When La6YAg5 (Cmmm) is calculated with r2SCAN meta-GGA, the ε2^inter(0.5 eV) is 97, the ε2^inter(0.75 eV) is 68, the ε2^inter(1 eV) is 44, the ε2^inter(1.25 eV) is 30, the ε2^inter(1.5 eV) is 21 and the ε2^inter(2 eV) is 15.